Computed values

Q: What does r2SCAN give for ordered Ba₀.₅Ca₀.₅As in P-6m2, no. 187?
A: The cell length a is 4.776 Å and the c-axis length is 6.404 Å.

Task: estimate the r2SCAN result for ordered GaP₀.₇₅As₀.₂₅ in Pm, no. 6.
Answer: cell length a 6.745 Å, b-axis length 3.893 Å and c-axis length 12.90 Å